ZrAgIn (space group F-43m, No. 216) was studied in r²SCAN, where its atomic volume equals 22.6 Å3/atom.
ZnHfN (space group P3m1) was studied in r²SCAN, where its total magnetic moment per atom equals 0.00 μ_B/atom.
The (10-1) surface of Pt12(BF4)(PO4)(SO4)10 (space group P2, No. 3) was studied in r²SCAN, where its E_vac − E_F equals 6.37 eV.
Within r²SCAN, Ti4Mn4AlH2 (space group Cmcm, No. 63) (remark: the magnetic order is undecided) is found to have a largest atomic magnetic moment of 3.20 Bohr magnetons, a spontaneous magnetization of 0.60 T and a Fermi-level spin polarization magnitude of 28 %.